## unsupported (-111) nanosheet comprising 6 cationic layers of m-Hf0.5Zr0.5O2 (P21/c), alternate hafnium and zirconium planes, bare faces, 2 samarium in place of hafnium and 1 oxygen vacancy per 44 Å² cell, dopants in the first cation layer from the surface
r2SCAN+rVV10 results
remark: not checked against measurements
Sm incorporation energy from bixbyite Sm2O3 with monoclinic HfO2 formed: -0.476 eV per Sm
change in the vacuum level difference across the slab relative to the undoped slab (surface closer to the dopants minus surface farther away): -1.25 eV

## slab model of the orthorhombic Pca21 HfO2 (100) surface (free-standing, 6 cation layers), polar c axis, 1×2 surface cell (51 Å²), unpassivated, 2 Sm_Hf + 1 V_O per cell, Sm in the surface cation layer
LDA on r2SCAN+rVV10 geometries results
remark: not checked against measurements; the doped film is only metastable
Sm incorporation energy from bixbyite Sm2O3 with monoclinic HfO2 formed: -0.263 eV per Sm
change in the vacuum level difference across the slab relative to the undoped slab (surface closer to the dopants minus surface farther away): -1.38 eV

## slab model of the orthorhombic Pca21 ZrO2 (001) surface (free-standing, 6 cation layers), polar c axis, 1×2 supercell, 2 OH⁻ adsorbed on the positive surface and as many H⁺ on the negative, 2 Sm substituting for Zr and 1 O vacancy, all per 53 Å² cell, dopants in the central layers
one-shot HSE06 on r2SCAN+rVV10 orbitals and geometries results
remark: not checked against measurements; the doped film is only metastable; includes a rearrangement of a face
Sm incorporation energy from bixbyite Sm2O3 with monoclinic ZrO2 formed: -0.122 eV per Sm